Calculated properties

compound, space group, system, functional, remark, result
monoclinic ZrO2, -, "lanthanum-for-zirconium substitution, charge +2, spin 3/2, about C1 symmetry, nucleus: Zr with 7 O at 2.01 to 2.35 Å, 7.51 Å from the atom with the most spin", r2SCAN on HSE06 geometries, "a lower, rearranged state exists; the isotropic part lacks core polarization; in a test radical the isotropic part was over 25% off the all-electron value", "b(⁹¹Zr) (axial hf coupling, A∥ = a + 2b) -0.47 MHz"
bare Au(111), -, "ordered monolayer of the amine C8H19N (R-NH2 → RNH2*, R = octyl), 3.92 molecules per nm², 2 per cell", BEEF-vdW on rev-vdW-DF2 geometries, not checked against measurements; without the herringbone reconstruction, work function Φ of the uncoated substrate 5.39 eV
NbC, "Fm-3m, no. 225", "yttrium impurity atoms dissolved, rich limits set by the pure elements or spontaneous vacancies, ignoring other compounds", r²SCAN, this method missed its lab check; this route is in doubt, "activation energy for Nb-vacancy-mediated diffusion at equilibrium under Nb-rich conditions, referenced to the most stable site 7.95 eV; equilibrium activation energy for diffusion by the Nb vacancy mechanism, relative to its most stable site (C-rich limit) 7.88 eV"
Si-substituted wurtzite Zn0.67Mg0.33O (cation-site fraction 2.08%) with compensating cation vacancies (cation-site fraction 2.08%), -, "stress-free, one quasi-random Zn30Mg16SiO48 cell, uniform polarization reversal through the layered hexagonal structure", HSE06 on r2SCAN+rVV10 geometries, -, calculated band gap Eg (at the transition state) 2.97 eV
N2H4 on I-precovered Mo(110) (5.3 I/nm²), -, 1.12 nm² cell, rev-vdW-DF2, -, minimum bond length from adsorbed-species nitrogen to surface molybdenum 2.27 Å; longest N-H bond length in the adsorbate 1.04 Å; d_N–N of the adsorbed species 1.47 Å
"single bismuth adatom at the B-type step edge, with its triangular microfacet, on zinc (0001)", -, -, transition-state theory on r2SCAN+rVV10, "this method missed its lab check on barriers; the adatom is metastable, as it's lower once it enters or rearranges the surface", Γ_hop per path for step descent at 25 °C 1.7 s⁻¹; Γ_hop per path for step descent at 100 °C 440 s⁻¹; Γ_hop per path for step descent at 250 °C 250000 s⁻¹; Γ_hop per path for step descent at 400 °C 8.4e+06 s⁻¹
a-In-Zn-O (cation ratio In:Zn = 1:2), -, "O atom (bonded to 2 In and 2 Zn; 2.85 Å from the defect) at an O vacancy (charge 0; the missing O was bonded to 3 In and 2 Zn; nearest metals Zn at 1.6 Å, In at 1.9 Å, In at 2.4 Å, Zn at 2.4 Å and In at 2.7 Å)", LAK on r2SCAN geometries, such values missed their lab check; a learned potential made the glass; includes a lasting rearrangement of the glass, ¹⁷O quadrupole coupling C_Q (eQV_zz/h) 3.70 MHz
a 6-layer stack of WSe2 in AbA CaC AbA BcB CaC AbA stacking, -, "sites lettered from the bottom, anions in capitals", r2SCAN+rVV10, -, interplanar spacing across the van der Waals gap between layers 1 and 2 from the bottom 3.277 Å; interplanar spacing across the van der Waals gap between layers 2 and 3 from the bottom 3.268 Å; interplanar spacing across the van der Waals gap between layers 3 and 4 from the bottom 3.268 Å; interplanar spacing across the van der Waals gap between layers 4 and 5 from the bottom 3.269 Å; interplanar spacing across the van der Waals gap between layers 5 and 6 from the bottom 3.277 Å